According to HSE06+D3(BJ)//r2SCAN+rVV10, a 2-atom Cu cluster on α-cristobalite SiO2(101) with 4.9 Cl per nm² (unreacted with the surface) (remark: the same calculation in r2SCAN+rVV10 missed its lab check) has an energy of the heaped or upright form less the flat-lying form of 0.24 eV.
According to rev-vdW-DF2, a 2-atom Cu cluster on a free monolayer of MoS2, with one top S in 16 missing (unreacted with the surface) (remark: the same calculation in r2SCAN+rVV10 missed its lab check; only one of the forms has an atom in the vacancy; a much lower form may have been missed) has an energy of the heaped or upright form less the flat-lying form of 1.14 eV.